Simulation summary

MgSe2Sr [R-3m, No. 166]
functional: GLLB-SC
electron effective mass: 0.42 m_0

rock-salt PbSe [Fm-3m], +0.5% biaxial strain in the (111) plane
functional: LAK
elastic strain energy: 0.321 meV per atom
avg. in-plane stress (+ = tension): 0.367 GPa

CoZnZr6 [Pm-3, No. 200]
functional: SevenNet-0 (machine-learned potential)
formation enthalpy: -0.02 eV atom⁻¹

gallium phosphide (GaP), +2.4% biaxial strain in (001), no Poisson relaxation
functional: GW (G0W0 from PBE)
theoretical lowest direct bandgap: 1.815 eV
measured: unstrained GaP (F-43m): smallest direct gap = 2.78 eV (298 K, at zone centre)

AsNb4P5Ta2 [Cm, No. 8], [010] axis strained uniaxially by -2%
functional: GGA-PBEsol
elastic strain energy: 4.775 meV per atom
σ (uniaxial, tension positive): -4.856 GPa

CdMgTe2 [P-4m2, No. 115]
functional: HSE06@PBE
theoretical lowest direct bandgap: 2.097 eV

AlInP2 [Cm, No. 8]
functional: MACE-MPA-0 (machine-learned potential)
formation enthalpy: -0.42 eV atom⁻¹

MoSi2Ti [Pmm2, No. 25]
functional: PET-OMat-S (machine-learned potential)
lowest ω_opt(Γ) (< 0 if imaginary): 179.4 cm^-1

Hf3S8Ti, isolated sheet, -2% in-plane biaxial strain
functional: HSE06+D3(BJ)
EA: 5.34 eV

Pb2HfTiS6 [Pmm2]
functional: GGA-PBE
remark: doubtful
hole effective mass (harmonic mean over directions): 0.622 m_0

CoFeMn2 [Fm-3m, No. 225]
functional: GGA-PBEsol
remark: doubtful
magnetic moment: 1.74 μ_B/atom

CrFe4Li3O8 [C2/m, No. 12]
functional: PBE+U
volume: 9.8 Å^3/atom